First-principles data

reconstructed variant of F-bearing amorphous Al<sub>2</sub>O<sub>3</sub>, one impact of a neutral 25 eV Ar atom, normal impact, in-plane distance from the aim point 1.32 Å for F (height 0.7 Å) and 1.45 Å for Al (depth 0.5 Å), sample at 0 K, depths referenced to the topmost host atom, negative outward
functional: r²SCAN molecular dynamics
remark: one trajectory, not a mean; a learned potential made the glass
total kinetic energy of the slab atoms after 194.5 fs: 7.08 eV

surface-chlorinated monoclinic HfO<sub>2</sub>(-111), Cl coverage 2.3 terminal + 6.9 bridging per nm², one impact of a neutral 15 eV Ar atom, impact along the surface normal, aimed at 0.1 Å from the centre of the broadest gap between the top-lying atoms, b = 0.14 Å relative to O 0.6 Å below the top and b = 1.89 Å relative to Hf 0.1 Å below the top, slab at 0 K, depths from the host's highest atom, sign negative above it
functional: r²SCAN molecular dynamics
remark: the total energy wasn't well conserved; one trajectory, not a mean
total kinetic energy of the slab atoms after 309.3 fs: 6.61 eV

Si(100)-(2×1) dimer rows capped with one Cl per dimer atom, 6.8 Cl per nm² swapped for F, one impact of a neutral 25 eV Ar atom, vertical incidence, aimed 0.1 Å from the highest Si, line passing 0.59 Å from an F at z = +1.5 Å and 0.10 Å from an Si at z = 0 (z up from the top), slab 0 K, depth below the host's top atom, negative above
functional: r²SCAN molecular dynamics
remark: one trajectory, not a mean
total kinetic energy of the slab atoms after 374.2 fs: 6.63 eV

p(2×1)-O/Mo(110) with O at 0.5 ML in 3-fold hollow sites, one impact of a neutral 50 eV Ar atom, incidence angle 75° to the normal, impact parameters 1.77 Å (O, 1.1 Å above the top) and 0.94 Å (O, 1.1 Å above the top), 0 K, depth zero at the highest host atom, positive inward, negative outward
functional: r²SCAN molecular dynamics
remark: one trajectory, not a mean
total kinetic energy of the slab atoms after 25.9 fs: 0.00 eV
total kinetic energy of the slab atoms after 30.1 fs: 0.00 eV
total kinetic energy of the slab atoms after 60 fs: 0.97 eV
total kinetic energy of the slab atoms after 71.3 fs: 2.69 eV
total kinetic energy of the slab atoms after 86.7 fs: 2.67 eV
total kinetic energy of the slab atoms after 122.5 fs: 2.11 eV

a-SiO<sub>2</sub> surface at a free OH coverage of 1.4 per nm², one impact of a neutral 50 eV Ar atom, at 75° polar incidence onto a 0 K slab, trajectory passing 1.09 Å from O 0.7 Å below the top and 0.87 Å from Si 1.7 Å below the top, depths measured from the host's highest atom, positive downward, negative above
functional: r²SCAN molecular dynamics
remark: the total energy wasn't well conserved; one trajectory, not a mean; a learned potential made the glass
total kinetic energy of the slab atoms after 25.9 fs: 0.01 eV
total kinetic energy of the slab atoms after 30.1 fs: 0.01 eV
total kinetic energy of the slab atoms after 55.2 fs: 0.03 eV
total kinetic energy of the slab atoms after 80.3 fs: 0.03 eV
total kinetic energy of the slab atoms after 102.3 fs: 7.45 eV
total kinetic energy of the slab atoms after 139 fs: 10.77 eV

bare W(110), one impact of a neutral 75 eV Ar atom, incident along the normal, aimed at a point 0.1 Å from the highest W atom, on a line that passes 0.10 Å from W at the top and 1.48 Å from W 2.1 Å below the top, slab at 0 K, depths below the host's highest atom, negative above it
functional: r²SCAN molecular dynamics
remark: one trajectory, not a mean
total kinetic energy of the slab atoms after 673.2 fs: 7.94 eV

rearranged form of bare β-Si3N4(0001), one impact of a neutral 35 eV Ar atom, incident along the normal, aimed at a point 0.1 Å from the highest atom, which is N, on a line that passes 0.10 Å from N at the top and 1.47 Å from Si 0.6 Å below the top, slab at 0 K, depths below the host's highest atom, negative above it
functional: r²SCAN molecular dynamics
remark: one trajectory, not a mean
total kinetic energy of the slab atoms after 32.8 fs: 14.36 eV
total kinetic energy of the slab atoms after 47.2 fs: 17.90 eV
total kinetic energy of the slab atoms after 109.6 fs: 5.97 eV
total kinetic energy of the slab atoms after 154.6 fs: 8.49 eV
total kinetic energy of the slab atoms after 216 fs: 5.44 eV
total kinetic energy of the slab atoms after 254.7 fs: 4.67 eV